Cr2NiRu (space group P4/mmm) | r2SCAN meta-GGA | total magnetic moment per atom 0.00 μ_B/atom
Ni15CuSn4 (space group P4/mmm) | r2SCAN meta-GGA | total magnetic moment per atom 0.15 μ_B/atom
MgTi2Fe8Ga (space group R3m) | r2SCAN meta-GGA | total magnetic moment per atom 1.17 μ_B/atom
Cs2ReF6 (space group P-3m1) | r2SCAN meta-GGA | total magnetic moment per atom 0.00 μ_B/atom
Cs2Li2PuO4 (space group C2/m) | r2SCAN meta-GGA | total magnetic moment per atom 0.00 μ_B/atom
YbAgSi (space group P-62m) | r2SCAN meta-GGA | total magnetic moment per atom 0.15 μ_B/atom
Na3Bi3USe8 (space group R-3m) | r²SCAN+rVV10 | total magnetic moment per atom 0.00 μ_B/atom
GdOs2 (space group P6_3/mmc) | r2SCAN meta-GGA | total magnetic moment per atom 2.22 μ_B/atom; vs experimental value: saturation moment per atom 2.24 μB
Sc2Mn2Co15 (space group R-3m) | r2SCAN meta-GGA | total magnetic moment per atom 1.65 μ_B/atom
RhPd2 (space group Immm) | r2SCAN meta-GGA | total magnetic moment per atom 0.79 μ_B/atom
MnP3O9 (space group Cc) | r²SCAN+U | total magnetic moment per atom 0.31 μ_B/atom
K2MgCrF6 (space group I4/mmm) | r²SCAN+U | total magnetic moment per atom 0.40 μ_B/atom
NbV2In (space group P4/mmm) | r2SCAN meta-GGA | total magnetic moment per atom 0.00 μ_B/atom
Tl3La2CeS6 (space group C2/m) | r²SCAN+rVV10 | total magnetic moment per atom 0.08 μ_B/atom
Pa2Pu2S7 (space group Cm) | r2SCAN meta-GGA | total magnetic moment per atom 1.09 μ_B/atom
PbCu2(AsO4)(OH)3·2H2O (space group P2_1/c) | r²SCAN+rVV10 | total magnetic moment per atom 0.00 μ_B/atom